First-principles data

According to r2SCAN, a neutral Ru vacancy (site 3 of 3) in Sc4Ru3Pd [P4/mmm] (32-atom cell) has an average outward movement of the atoms coordinating the defect site of 0.005 Å and a largest host-atom relaxation distance of 0.024 Å.
At the PBEsol level, the (010) surface of K2AuAgO4 [Amm2] (8.6 Å film) shows an ionization energy of 3.86 eV.
According to LDA, GeRhTe₃ [R3̄] (remark: doubtful: it includes the strain energy of another functional's geometry) has a formation enthalpy of -0.25 eV atom⁻¹.
According to r2SCAN, Pt substituting for Co (site 2 of 2) in Co6Hf2ZrSi6 [C2/m] (1 in 12) has a unit-cell parameter a of 14.28 Å, a b lattice parameter of 5.261 Å, a c lattice constant of 5.495 Å, an average bond length at the dopant site (4 nearest neighbors) of 2.346 Å and a volume change per atom of 1.663 %.